First-principles data

Crystal	System	Method	Remark	¹⁷O quadrupolar coupling constant C_Q [MHz]
amorphous InGaZnO4 of low density (5.53 g/cm³)	O atom (bonded to 1 In, 1 Ga and 2 Zn at 1.85 to 2.41 Å), defect-free, quenched sample 2	r2SCAN with semicore states	such values missed their lab check; a learned potential made the glass	3.90